First-principles data

According to r2SCAN meta-GGA, monoclinic HfO2 in #14 (monoclinic baddeleyite phase, a < b < c, β = 100°, sheared on the (110) plane in the [001] direction, other stresses relaxed to zero) has a G (small strain) of 93 GPa. At the r2SCAN+rVV10 level, a bilayer of H-WSTe (Te-W-S from the bottom) on MoSe2 midway between AbA BcB and AbA CaC stacking (site order bottom to top, uppercase = anion, coherently strained layers) (remark: not checked against measurements) shows a total energy minus that of the AbA BcB stacking sequence of 9.81 meV per unit cell, an interlayer distance between facing atomic planes of 3.578 Å and a change in electrostatic potential from the bottom vacuum to the top vacuum of -1331.8 mV. At the RPBE-D3(0) on r2SCAN+rVV10 geometries level, one F atom on free-standing pristine monolayer 1H-WS2 (remark: r2SCAN+rVV10 missed the one such barrier measured; partly strain, at r2SCAN+rVV10's lattice constant) shows an energy at the translocation transition state referenced to the gas-phase atom of 2.52 eV and an energy relative to ½ F2 (at the transition state for passing through) of 3.50 eV. According to PBE0-D3(BJ)/SMD//B3LYP-D4 with 12 explicit outer waters, the aqueous equilibrium [Cu(H2O)6]²⁺ + C4H2O4²⁻ ⇌ [Cu(C4H2O4)(H2O)3] + 3 H2O (ligand, in any protonation state: maleate) (remark: the same calculation in ωB97M-V/SMD missed its lab check; the method's mean absolute error on like measurements is 2.2 log units) has a binding constant expressed as log10 K at 25 °C of 7.9. According to r2SCAN molecular dynamics, a primary knock-on oxygen atom in cubic MgO in #225 (PKA bonded to 6 Mg, 184-atom supercell, T = 0 K, recoil about 3° off [211] and 33° from the direction to a bonded neighbor, impact parameter 1.1 Å with the Mg atom 1.8 Å ahead, single trajectory at a PKA energy of 74 eV) (remark: the pseudopotentials are a few % off in the closest collision) has a recoil atom displacement after 28.02 fs of 4.30 Å, a recoil atom displacement after 41.25 fs of 4.97 Å, a recoil atom displacement after 63.28 fs of 5.54 Å, a recoil atom displacement after 94.7 fs of 5.31 Å, a recoil atom displacement after 140.41 fs of 5.28 Å and a recoil atom displacement after 208.88 fs of 4.78 Å. At the HSE06 on r2SCAN geometries level, an In atom (bonded to 5 O; to 6 O without the defect; 3.94 Å from the defect) at interstitial H (charge +1; as a hydroxyl; nearest metals Ga at 2.4 Å, Zn at 2.5 Å, Zn at 2.6 Å, Zn at 3.1 Å and Ga at 3.2 Å) in a-InGaZnO (In:Ga:Zn = 5:1:3) (remark: such values missed their lab check, which had only other elements; a learned potential made the glass; includes a lasting rearrangement of the glass) shows a ¹¹⁵In quadrupolar coupling constant C_Q of -222 MHz. According to ωB97X-D3(BJ), gaseous CrCl4⁺ (doublet, cation of: chromium tetrachloride) has a distance between the central Cr atom and a coordinating Cl atom of 2.022 Å, a smallest ∠(Cl–Cr–Cl) of 108 ° and a widest Cl–Cr–Cl angle of 110 °. According to HSE06-D3(BJ)//r2SCAN+rVV10, the reaction GeH4(g) → GeH3* + H* (dissociative adsorption) at two neighbouring atoms of a step's edge (bare Si and bare Si) on otherwise H-terminated 4H-SiC(000-1) with bilayer steps (surface cell area 2.62 nm²) (remark: not checked against measurements; a structure isn't fully relaxed; its electronic state is in doubt) has a pre-reaction adsorption energy, negative when bound of -0.36 eV and a ΔE_rxn from the separated reactants to the product of -3.45 eV. At the ωB97M(2) with measured sublimation enthalpies and rev-vdW-DF2's formation energy of the solid level, the reaction Ru(CO)4(g) + 6 Al(CH3)3(g) → RuAl6(s) + 4 CO(g) + 18 CH3(g) (remark: the same calculation in ωB97M-V missed its lab check) shows a change in enthalpy on reaction, ΔH, at 298 K of 30.39 eV. At the rev-vdW-DF2 level, surface-bound CH3NCNCH3 on silicon-terminated CoSi2(111) (remark: this method missed its lab check on binding energies) shows an adsorption free energy in the harmonic approximation at 200 °C and 10 Pa of -0.98 eV, an adsorption free energy in the harmonic approximation at 300 °C and 10 Pa of -0.68 eV and an adsorption free energy in the harmonic approximation at 400 °C and 10 Pa of -0.39 eV. According to transition-state theory with Eckart tunneling on r2SCAN-D4//ωB97X-D3(BJ), the gas-phase silylation CrO2Cl2 + Si2H6 → CrO2(SiH3)Cl + SiH3Cl (remark: not checked against measurements) has a base-10 logarithm of the limiting high-pressure rate constant k_∞ in cm³ molecule⁻¹ s⁻¹ at 100 °C of -35.9, a base-10 logarithm of the limiting high-pressure rate constant k_∞ in cm³ molecule⁻¹ s⁻¹ at 200 °C of -31.4, a base-10 logarithm of the limiting high-pressure rate constant k_∞ in cm³ molecule⁻¹ s⁻¹ at 300 °C of -28.5 and a base-10 logarithm of the limiting high-pressure rate constant k_∞ in cm³ molecule⁻¹ s⁻¹ at 400 °C of -26.4. At the transition-state theory on rev-vdW-DF2//r2SCAN+rVV10 level, the etch step (*NH)(*O)2SiF + HF(g) → (*O)2SiF2···*NH2 (HF adding across the Si-N back bond; NH in place of one of the site's O neighbours) on α-cristobalite SiO2(101) with 4.9 single silanols per nm² (1.63 nm² cell) (remark: r2SCAN+rVV10 missed its lab check on barriers) shows a log10 of the rate per empty site in s⁻¹ for gas-phase reactant at 1 Torr crossing the barrier at 25 °C of -6.4, a log10 of the rate per empty site in s⁻¹ for gas-phase reactant at 1 Torr crossing the barrier at 250 °C of -2.7, a log10 of the rate per empty site in s⁻¹ for gas-phase reactant at 1 Torr crossing the barrier at 600 °C of -0.6, a log10 of the rate constant (s⁻¹) from the adsorbed state at 25 °C of -3.0, a log10 of the rate constant (s⁻¹) from the adsorbed state at 250 °C of 3.6 and a log10 of the rate constant (s⁻¹) from the adsorbed state at 600 °C of 7.1. At the HSE06 on r2SCAN geometries level, an O atom (bonded to 1 In, 2 Ga and 1 Zn; 3.85 Å from the defect) at an O vacancy holding one H (charge +1; as H on metal; the missing O was bonded to 2 In, 1 Ga and 1 Zn; nearest metals In at 2.0 Å, Zn at 2.2 Å, In at 2.8 Å, Ga at 3.3 Å and Ga at 3.5 Å) in amorphous InGaZnO4 (cooled at 270 K/ps) (remark: such values missed their lab check; a learned potential made the glass; includes a lasting rearrangement of the glass) shows a C_Q(¹⁷O) of 3.11 MHz. According to DFT (PBEsol), As on Al's site in AlSb in F-43m (neutral) (remark: from a small supercell, whose images affect the defect strongly) has an on-site spring constant k_min of arsenic in the most compliant direction of 6.9 eV/Å², a middle eigenvalue of the on-site force-constant matrix of As of 7.1 eV/Å² and a maximum principal value of the onsite force-constant tensor Φ_ii of the arsenic atom of 7.3 eV/Å². According to HSE06 at r2SCAN's lattice, a carbon atom occupying an oxygen lattice site in tetragonal rutile O2Sn (defect charge +2, C1 point symmetry) has a mean C–O distance (defect C to 2 O neighbours) of 1.281 Å. At the rev-vdW-DF2 on r2SCAN+rVV10 geometries level, the reaction Si-OH + H2O → Si-OH + H2O of one molecule with one Si-OH bond in amorphous SiO2 with one OH group per six Si atoms (Si36O75H6 model) (local environment of one typical 1.61 Å bond: 4 O around the attacked Si, 1 H and 1 Si on the leaving O, whose remaining bond makes 127° with that bond) (remark: the same calculation in r2SCAN+rVV10 missed its lab check on reaction energies; the glass is a bond-switching model; an exchange, so it measures only a rearrangement of the glass) shows a final-state energy relative to the free reactant molecule and pristine glass (by-product in the gas phase, negative if exoergic) of 0.01 eV. At the LDA on r2SCAN+rVV10 geometries level, Al in place of Hf paired with a vacancy of O at the 180° domain wall on (010) in polar orthorhombic (Pca21) Hf0.5Zr0.5O2 (with the tetragonal pattern kept and the polar layers in register, cations ordered in planes that alternate along c, charge +1, defect at (0, 0, 0) and (-0.25, -0.25, -0.25) of the non-polar parent's cell, 3-fold O site, one defect per 53 Å² of wall) (remark: not checked against measurements; the defect partly reverses its neighbours; the wall slides freely from some places; uncorrected for its images' field, which can attract the wall) shows a binding energy of the defect to the domain wall, positive for attraction of 0.958 eV. According to r2SCAN+SOC, B2 AgCd (r2SCAN-relaxed structure) (remark: the lattice has imaginary phonons at 295 K in one or more functionals) has a resistivity–mean free path product, constant-λ approximation of 9.08 ×10⁻¹⁶ Ω m². At the PBE0-D3(BJ)//ωB97X-D3(BJ) level, the gas-phase dissociative ionization e⁻ + BMeCl → BMe + Cl⁺ + 2 e⁻ (remark: not checked against measurements) shows an E_th (thermochemical, 0 K) of 17.34 eV. According to r2SCAN meta-GGA, the chlorine–vacancy pair moving on the fluorine sublattice in cubic CaF2 in #225 (path: the lowest for long-range travel, charge +1) (remark: not checked against measurements) has a migration barrier of 0.50 eV, an activation volume for migration (positive when the barrier increases with pressure) of 3.9 Å^3, a minimum ∂E_m/∂ε_biax over orientations, (001) plane, tensile strain positive of -52 meV/%, a strain derivative of the migration barrier for biaxial strain in the (001) plane (tensile positive), maximum over orientations of 1 meV/%, a lowest (signed) strain coefficient of the migration energy among orientations, under uniaxial tension along [110] of -61 meV/% and a maximum strain derivative of the migration barrier over orientations, uniaxial stress along [110] (tensile strain positive) of 33 meV/%. At the ωB97X-D3(BJ) level, gaseous As(NMe2)2⁺ (singlet, cation of: bis(dimethylamido)arsenic) shows a zero-point energy of 4.569 eV. According to r2SCAN-D4/SMD//B3LYP-D4, the aqueous cleavage of the Ga-O bond of Ga(OH)2(H2O)-OSi(OH)3 (a cluster model of a silicate of Ga) by water (3 further explicit waters, in pure water, hydrolysis) (remark: this method missed its lab check; includes the metal's uptake of water; the metal may hold too few waters; forms with a further bridge, which can be much lower, were left out) has a free energy of the pre-reaction complex with respect to the isolated reactants at 25 °C of -27.3 kJ/mol and a Gibbs free energy of the product complex relative to the separated reactants at 25 °C of -10.3 kJ/mol. At the PBE0-D3(BJ)//ωB97X-D3(BJ) level, bond scission in a free Ru(CO)3(PH3) molecule to form Ru(CO)2(PH3) and CO (remark: not checked against measurements) shows an energy required to break the bond at T = 0 K of 1.95 eV. At the r2SCAN+rVV10 level, the ligand transfer F* + Ga(NMe2)3 → NMe2* + GaF(NMe2)2, which hands NMe2 to a top Zr atom (originally bonded to 5 F and 3 O) on fluorinated monoclinic ZrO2(-111), with 18.0 F per nm² (1.33 nm² cell) (remark: this method missed its lab check on barriers; a higher saddle may lie on the way; a lower path may exist; the starting site has a lower form; the surface is metastable, as it has a lower form) shows an activation energy from the adsorbed state of 0.64 eV, an E_TS relative to the separated reactants of -0.51 eV, a reverse barrier from the adsorbed products of 0.72 eV and an overall barrier height with desorption, max(E_j − E_i) for state j after state i of 1.63 eV.